Simulation summary

When a sheet of WMoSSe3 in P21/m (1 layer) is calculated with rev-vdW-DF2 (remark: doubtful), the ionisation energy is 5.71 eV.
We ran r²SCAN on the point defect Pb_Ti (next to 3 C and 1 N) in Ti8C3N2 in C2/m (1/16 substitution) and found that its average DOS within approximately ±0.4 eV of the Fermi level is 0.514 states/eV per atom.
We ran HISS on the (010) surface of In4GaPSb4 in Cm (6.7 Å film) and found that its E_vac − E_CBM is 4.37 eV.
When a (110)-oriented ZnTiO3 surface in Cmc2_1 (film thickness 11.8 Å) is calculated with r²SCAN, the surface energy per unit area is 1.15 J/m².
When a (10-10)-oriented YbHg3 surface in P6_3/mmc (film thickness 11.2 Å) is calculated with r²SCAN, the ⟨d_NN⟩ is 3.075 Å, the height difference between the highest and lowest nuclei in the film is 9.410 Å and the minimum nearest-neighbour distance is 3.069 Å.
When IrSnSe in P2_1/c is calculated with HSE06, the calculated energy gap is 0.92 eV.
When the (110) surface of KCuH2 in C2/m (4.2 Å film) is calculated with PBEsol, the E_vac − E_CBM is 1.91 eV.
We ran HISS on the point defect V_As^{×} (site 2 of 3) in Zr2CuAs4 in P-4m2 (28 atoms per supercell) and found that its average DOS within approximately ±0.4 eV of the Fermi level is 0.177 states/eV per atom.
We ran PBEsol on the (11-20) surface of Ti2SnN in R3m (6.1 Å film) and found that its average DOS within approximately ±0.2 eV of the Fermi level is 0.591 states/eV per atom.
We ran r2SCAN+rVV10 on Ga2AlBAs4 in Cm and found that its volume per atom is 20.2 A^3/atom.
When an atomically thin sheet of Sb4STe5 in Cm (2-layer stack) is calculated with HSEsol (remark: doubtful), the E_vac − E_CBM is 4.20 eV.
When the point defect Be_Ni in Ni2GeO4 in Fd-3m (1/8 substitution) is calculated with DD-RSH-CAM, the calculated widest band gap in the vicinity of the Fermi level is 4.559 eV, the calculated energy gap between occupied and unoccupied states is 4.559 eV, the total magnetic moment per cell is 14 μ_B and the largest local spin magnetic moment μ_spin is 1.833 μ_B.